Within r2SCAN+rVV10, a surface Hf atom (bonded to 6 O, and to F of the adsorbate; 3.1 Å below the adsorbate-free surface's top heavy atom) beside reacted CF2 (turned into CHF2 (with H from the slab, on Hf and O)) on a-HfO2 with OH coverage of 6.7 nm⁻² (coverage 0.84 per nm²) (remark: one small patch, and a learned potential made the glass; other products may be lower) is found to have a shortest Hf–O bond length of 2.04 Å, a distance from Hf to its farthest bonded O neighbor of 2.21 Å and a surface–adsorbate Hf–F bond length of 2.46 Å.